formula & space group & system & functional & remark & result \\
\hline
bixbyite In$_{2}$O$_{3}$ & Ia-3 & Fe$_\text{i}$, defect conc. 1E20/cm3, q = +3, 5 unpaired e⁻, excl. free-carrier scattering & HSE06 (partly with r2SCAN force constants) + T-matrix and Boltzmann transport & the same calculation in r2SCAN missed its lab check on dopants that give free carriers; the defect's scattering is probably a little low; leaves out scattering by the defect's spin or reorientation & LTC at 300 K with the defect modelled as massless and altering only the interatomic force constants 7.01 W/(m·K) \\
adsorbed SiO on the Ru/Si-terminated (110) surface of CsCl-type RuSi & - & - & optB88-vdW//rev-vdW-DF2 & the same calculation in rev-vdW-DF2 missed its lab check; a pose that displaces a surface atom is lower & adsorption energy, with more negative values meaning stronger binding -1.87 eV; E$_{f}$ [H$_{2}$O(g)/SiH$_{4}$(g)/H$_{2}$(g) reference] -0.64 eV \\
Co & P6$_{3}$/mmc & (0001) cleavage through a layer of interstitial C, C coverage 4.78 atoms nm⁻² or 1 per 4 primitive 1×1 cells, no net cell charge, cleavage through a 1.98 Å interlayer gap & RPBE on rescaled PBEsol geometries & not checked against measurements & change in relaxed work of separation per C atom (bulk-to-surface segregation energy, negative if embrittling) 0.05 eV; relative change in relaxed cleavage energy compared with the pristine crystal 0.9 %; ideal work of separation to form two relaxed surfaces 3.83 J m⁻² \\
a-InGaO (In:Ga = 3:1) & - & O atom (bonded to 2 In and 1 Ga; 3.38 Å from the defect) at interstitial H (charge -1; as H on metal; nearest metals In at 1.8 Å, In at 2.0 Å, Ga at 2.8 Å, In at 3.0 Å and Ga at 3.1 Å) & LAK on r2SCAN geometries & such values missed their lab check; a learned potential made the glass; usually not the lowest form at this charge & ¹⁷O C_Q 3.61 MHz \\
a-Ta$_{2}$O$_{5}$ slab with 4.7 surface OH per nm² & - & reaction O-H* + Ru(tmm)(CO)3 → O-Ru(CO)3(tmm·H)* (Ru(tmm)(CO)3 = tricarbonyl(trimethylenemethane)ruthenium) at a full inhibitor layer of ethanol (bound by EtOH + OH* → C2H5O* + H2O; 4.7 per nm²), less one molecule per cell,, in-plane cell area 1.27 nm² & HSE06-D3(BJ)//r2SCAN+rVV10 & not checked against measurements; one patch of a glass that a learned potential made; the slab has a lower form & E$_{TS}$ relative to the separated reactants 0.71 eV; transition-state energy relative to the adsorbed state 1.42 eV; inhibitor-induced shift in transition-state energy (inhibited minus uninhibited surface, each at its best site) 0.57 eV; ΔE, separated reactants → adsorbed products -0.72 eV \\
clean (100) surface of silicon with p(2×2) ordering of buckled dimers & - & N atom (bonded to N, and to Si of the surface) of intact adsorbed N2O, at a coverage of 0.85/nm² & r2SCAN ΔSCF on r2SCAN+rVV10 geometries & not checked against measurements; at best metastable, as a reacted form is lower & initial-state component of the N 1s binding-energy shift with respect to N bonded to one other N in the free N$_{2}$O molecule -1.83 eV \\
gas-phase dissociative ionization e⁻ + Hf(iPr)(OMe)3 → Hf(OMe)3 + iPr⁺ + 2 e⁻ & - & - & r2SCAN-D4//ωB97X-D3(BJ) & not checked against measurements & thermochemical onset at 0 K 10.11 eV \\
gas-phase dissociative ionization e⁻ + SiMe2(iPr) → SiMe(iPr)⁺ + CH3 + 2 e⁻ & - & - & ωB97M-V//ωB97X-D3(BJ) & not checked against measurements & thermochemical onset at 0 K 10.11 eV \\
gas-phase dissociative ionization e⁻ + GaMeCl → GaMe + Cl⁺ + 2 e⁻ & - & - & CCSD(T)//ωB97X-D3(BJ) & not checked against measurements & thermochemical onset at 0 K 15.75 eV \\
bare Cu(111) & - & reaction [C6H4N3]* + HfCp(NMe2)3 → NMe2* + [C6H4N3]Hf(C5H5)(NMe2)2* (HfCp(NMe2)3 = (cyclopentadienyl)tris(dimethylamido)hafnium) at a full inhibitor layer of benzotriazole (bound by benzotriazole → C6H4N3* + ½ H2; 4.7 per nm²), 1.48 nm² cell, gas at 10 Pa & transition-state theory on r2SCAN+rVV10 & not checked against measurements; a structure isn't fully relaxed; a surface atom is drawn up, over an unknown barrier; from a constrained structure, not a true saddle; the final products' energy is unknown; with estimated vibrations & lg(r$_{net}$ / s⁻¹) per site, competing pathways excluded, T = 150 °C -79.1; lg(r$_{net}$ / s⁻¹) per site, competing pathways excluded, T = 250 °C -65.0; lg(r$_{net}$ / s⁻¹) per site, competing pathways excluded, T = 350 °C -55.5 \\
amorphous SiO2 with 4.1 OH per nm² & - & reaction O-[C3H9Si]* + HfCp(OMe)3 → O-Hf(C5H5)(OMe)2* + [C3H9Si]OMe (HfCp(OMe)3 = (cyclopentadienyl)trimethoxohafnium) at a full inhibitor layer of (dimethylamino)trimethylsilane (bound by SiMe3(NMe2) + H* → SiC3H9* + C2H7N; 2.8 per nm²), less one molecule per cell,, 1.45 nm² cell, gas at 10 Pa & transition-state theory on ωB97M-V//r2SCAN+rVV10 & not checked against measurements; an unconfirmed saddle; one patch of a glass that a learned potential made; the slab has a lower form; with estimated vibrations & lg(k/s⁻¹) for the reaction starting from the adsorbed state, 250 °C -5.5 \\
thermal ALD of RuAl on Al-terminated RuAl(100) from Ru(tmm)(CO)3, then AlH3(N(CH3)3) & - & doses: 10 Pa for 2 s then 100 Pa for 10 s, with 5 s purges, tmm: trimethylenemethane & a mean-field microkinetic model on r2SCAN+rVV10//rev-vdW-DF2 (worse than guessing on published processes) & this model missed its lab check; growth from the precursor alone may be false; the model has no sink for the precursor's carbon, so any that stays limits growth; some by-products' volatility is assumed; no growth of RuAl, with solid C favoured; that may be false, as this functional puts deposition too far uphill; not yet steady & net areal density of Al atoms added per cycle at 200 °C 0.039 atoms/nm²; net areal density of Ru atoms added per cycle at 200 °C 0.00 atoms/nm² \\
a free-standing (110) film of 10 cation layers cut from monoclinic (P21/c) Hf0.5Zr0.5O2 & - & Hf and Zr in alternate planes, bare & PBEsol on r2SCAN+rVV10 geometries & not checked against measurements & surface energy γ (mean of both faces) 1.45 J m⁻²; excess energy over the monoclinic bulk crystal (space group P21/c) 346.5 meV per cation; parent-crystal ΔE vs. bulk monoclinic (P21/c) 0.1 meV per cation; absolute vacuum-level difference between the two surfaces 0.07 eV \\
atomic hydrogen bound to Ru(0001) in the presence of 1.9 preadsorbed Cp ligands per nm² & - & slab cell with a surface area of 1.59 nm² & RPBE//rev-vdW-DF2 & the same calculation in rev-vdW-DF2 missed its lab check on clean surfaces; the clean surface's cell may differ in width & change in adsorption energy relative to the clean surface (positive = weaker binding) 0.04 eV \\
W at the Σ9 (114)[1-10] symmetric tilt grain boundary in fcc Rh & - & substituting on the most compressed Rh site, one solute atom per 1.23 nm² & r2SCAN & this method missed its lab check & ΔE$_{seg}$ (bulk Rh substitutional reference, negative = exothermic segregation) 0.22 eV \\
the gas-phase dissociation Pd(OAc) → Pd + OAc & - & - & B2GP-PLYP-D3(BJ)//ωB97X-D3(BJ) & not checked against measurements & 0 K bond dissociation energy 2.78 eV \\